[HSE06 on r2SCAN geometries] low-density amorphous InGaZnO4 (5.53 g/cm³), In atom (bonded to 4 O; to 5 O without the defect; 2.30 Å from the defect) at an O vacancy holding one H (charge +1; as H on metal; the missing O was bonded to 1 In, 1 Ga and 1 Zn; nearest metals Ga at 1.7 Å, Zn at 2.0 Å, In at 2.3 Å, Ga at 2.8 Å and Ga at 3.3 Å) (remark: such values missed their lab check, which had only other elements; a learned potential made the glass; includes a lasting rearrangement of the glass): quadrupole coupling C_Q of ¹¹⁵In = 309 MHz